DFT results

crystal	case	theory	remark	thermodynamic charge-state transition energy (-1/-2) from the valence band top of Al0.5Ga0.5N [eV]	(-1/-2) charge transition level below the CBM of Al0.5Ga0.5N [eV]	thermodynamic charge-state transition energy (-2/-3) from the valence band top of GaN [eV]	(-2/-3) charge transition level below the CBM of GaN [eV]	thermodynamic charge-state transition energy (-2/-3) from the valence band top of Al0.5Ga0.5N [eV]	(-2/-3) charge transition level below the CBM of Al0.5Ga0.5N [eV]
a Ga vacancy near the interface of pseudomorphic Al0.5Ga0.5N on GaN(0001)	1.6 Å into the Al0.5Ga0.5N from interface 1, the Ga face, (0001), of GaN against Al0.5Ga0.5N, at a site bonded to 4 N	HSE06	one site in one model; this method missed its lab check	2.06	2.09	2.16	1.05	2.48	1.67